r²SCAN+rVV10 gives the reaction SiH3* → SiH2* + H* (decomposition of an adsorbed fragment; the group's H moves to a surface Ge atom that is three or more bonds from its site, and its Si atom bonds to a surface Ge atom that is two bonds from its site) at the two atoms of one dimer (Ge-SiH3 and Ge-H) on otherwise clean Si(001)-2×1, with its top layer of Ge (2.36 nm² cell) a d(H–Ge) at the TS (bond formed) of 1.69 angstrom, a d(Si–Ge) at the TS (bond formed) of 3.08 angstrom, a TS bond length of the Si–H bond that is cleaved of 2.16 angstrom and a lower bound on the imaginary frequency of the transition state of 408 cm^-1.